Simulation summary

Crystal, Case, Theory, Result
EtCpH adsorbed on Al-terminated Ni2Al3(10-11), EtCpH: 1-ethylcyclopentadiene, rev-vdW-DF2, ΔE_ZPE upon adsorption 0 eV; total net Bader charge summed over the adsorbate atoms -1.49 e; adsorption-induced work function shift Δφ for a surface area of 1.21 nm² per adsorbate -0.26 eV; largest harmonic frequency of the adsorbed species 3088 1/cm
Al(N(CH3)2)2(iPr-amd) adsorbed on Al-terminated NiAl(100), "iPr-amd: N,N'-diisopropylacetamidinate", rev-vdW-DF2, ΔE_ZPE upon adsorption 0.02 eV; adsorption-induced work function shift Δφ for a surface area of 1.49 nm² per adsorbate -0.77 eV; largest harmonic frequency of the adsorbed species 3099 1/cm